Computed values

At the r2SCAN+rVV10 level, the etch step (*O)3SiF + HF(g) → (*O)2SiF2 + *OH (HF breaking the Si-O back bond) on SiO2 (amorphous, F coverage 4.1 nm⁻²) (Si site with initial bond lengths Si-F 1.56 Å and Si-O 1.61, 1.62, 1.64 Å, breaking the 1.64 Å bond, 1.45 nm² cell) (remark: one edge is a state of the slab's back; one patch of a glass that a learned potential made; one site of one small amorphous model; the surface is metastable, as it has a lower form) shows a highest occupied level of the slab relative to the vacuum level before reaction of -8.84 eV and a position of the slab's lowest empty level prior to reaction, with the vacuum level set to zero of -2.35 eV.

At the r2SCAN+rVV10 level, the etch step (*Ge)(*Si)SiCl2 + Cl(g) → (*Ge)SiCl3 + *Si• (Cl• breaking the Si-Si back bond; once the site has reacted with 1 Cl2; Ge in place of one of the site's Si neighbours) on Si(100)-(2×1), with one Cl on each dimer atom (1.18 nm² cell) (remark: includes the strain of a crowded layer; its k-points omit Γ, so the gap may be too wide) shows a highest occupied level of the slab relative to the vacuum level before reaction of -6.11 eV and a position of the slab's lowest empty level prior to reaction, with the vacuum level set to zero of -4.62 eV.

At the r2SCAN+rVV10 level, the reaction N-H* + Y(MeCp)3 → N-Y(MeCp)2* + MeCpH (first ligand exchange) on β-Si3N4(0001) surface with 6.0 NH2/nm² and 6.0 NH/nm² (simulation cell of area 1.50 nm²) shows a highest occupied level of the slab relative to the vacuum level before the reaction of -4.24 eV, a slab ε_LUMO referenced to the vacuum level (before reaction) of -0.54 eV, a change in outward dipole moment per cell from the initial surface to the transition state of 0.01 e Å and a Hirshfeld charge Q_Hirsh (reacting N, TS) of -0.37 e.

According to r2SCAN+rVV10, a neutral Bi atom on Si's site in H-saturated Si(001)-(2×1) with in-plane strain εxx = εyy = −3.0% (simulation cell of area 2.22 nm²) (remark: its k-points omit Γ, so the gap may be too wide; the dopant has lost some of that site's bonds) has a slab HOMO w.r.t. the vacuum level, Bi in the top atomic plane of -4.85 eV and a bottom of the unoccupied states of the slab with Bi in the outermost layer, relative to the vacuum level of -3.88 eV.